Calculated properties

When Bi₂TeS₂ (P3m1, No. 156) is calculated with DFT-HSE06, the computed band gap is 1.15 eV. When CsPd₅AlS₂ (P4/mmm, No. 123) is calculated with DFT-r2SCAN, the bulk modulus is 65 GPa. When Sr₂PdC₆H₃ (P3̄c1, No. 165) is calculated with r²SCAN+rVV10, the density is 4.09 g/cm³, the cohesive energy is 5.28 eV/atom and the states at Fermi level is 0.206 per eV per atom. When lithium borocarbide (P4/mbm, No. 127) is calculated with DFT-r2SCAN, the net magnetic moment is 0.00 μB per atom.